First-principles data

Formula	Case	Functional	Remark	Result
hydroxylated (-111) surface of monoclinic ZrO2, with 4.5 bridging OH groups per nm²	tetrakis(tert-butoxo)hafnium adsorbed, cell footprint 1.33 nm², gas pressure set to 10 Pa	transition-state theory on HSE06-D3(BJ)//r2SCAN+rVV10	not checked against measurements; includes a rearrangement of the surface	log10 θeq of the intact molecule at 250 °C, neglecting reactions 0.0
Gd-doped wurtzite Al0.67Sc0.33N with Gd on 2.08% of cation sites	zero stress, one Al31Sc16GdN48 SQS supercell, coherent switching path through the planar layered-hexagonal structure	DFT-LDA	not checked against measurements	ferroelectric switching barrier 55.5 meV per formula unit; reaction energy of polarization switching, E_final − E_initial, without dopant rearrangement 6.2 meV per formula unit
an O vacancy in amorphous In-Zn oxide (In:Zn = 1:2)	156-atom sample no. 6	HSE06 + transition-state theory with r2SCAN prefactors	a learned potential made the glass; not checked against measurements; the highest saddle's energy is only estimated	log10 of the effective defect diffusivity in cm²/s at 400 °C, Fermi level at the conduction band minimum, including trapping at charge 0 -10.2
pristine copper (111) substrate	C atom (bonded to 3 H and Si; one of 2 alike) of intact adsorbed SiMe2(NMe2)2, surface concentration Γ = 1.14 nm⁻²	r2SCAN ΔSCF on r2SCAN+rVV10 geometries	not checked against measurements	initial-state part of the C 1s shift (relative to C bonded to 3 H and Si in gaseous SiMe2(NMe2)2, after adding the adsorbate-free surface's work function) 1.90 eV
TaCp(CO)2 adsorbed on N-terminated ε-TaN(10-11)	-	rev-vdW-DF2	-	net charge of the adsorbed species by Bader analysis -1.19 e; change in work function due to adsorption of one adsorbate per 1.96 nm² -0.07 eV; wavenumber of the stiffest harmonic adsorbate mode 3171 cm-1
loss of one O atom from adsorbed RuO4 to the Ru(10-15) surface, leaving RuO3* and O*, at an oxygen precoverage of 8.9 atoms per nm²	lateral cell area: 1.35 nm²	harmonic transition-state theory on optB88-vdW//rev-vdW-DF2	the same calculation in rev-vdW-DF2 missed its lab check on clean surfaces' barriers; the barrier may be too high, as the path starts above the reactants' lowest state; the layer rearranges into a higher form than its reference, and a lower one may exist; the search may have missed a lower arrangement of the layer; the saddle is mainly another motion than the bond's breaking; may be too fast, as any rise to the separated fragments isn't counted	log10(sr) at 300 °C, with sr the reactive sticking coefficient without blocking by the layer 0.0
GdScO3 with the perovskite structure	(001) film at +3% biaxial strain, space group Cc, pseudocubic axes a ≤ b, single domain at 0 K and fixed strain	GGA-PBEsol	not checked against measurements	through-thickness large-signal dielectric constant κ for a ±1 MV/cm field swing 18.7; change in out-of-plane polarization from 0 to 1 MV/cm, for the stiffer sign of the field 1.57 μC cm⁻²; stored energy density U (E = 1 MV/cm, out of plane, stiffer polarity) 0.78 J/cm³
hydroxylated monoclinic HfO2(-111) surface (2.3 terminal OH/nm², 2.3 bridging OH/nm²)	surface Hf atom (bonded to 6 O, and to O of the adsorbate; 1.6 Å below the adsorbate-free surface's top heavy atom; one of 2 alike) beside the adsorbed product of the step O-Hf(OMe)3* + H2O → O-Hf(OH)(OMe)2* + MeOH (earlier: Hf(OMe)4 monomer binds at O-H and loses OMe as MeOH), surface concentration Γ = 0.76 nm⁻²	r2SCAN+rVV10	the product may have lower forms	smallest bonded Hf–O distance 2.01 angstrom; maximum Hf–O bond length 2.23 angstrom; Hf–O bond length to the adsorbate 2.19 angstrom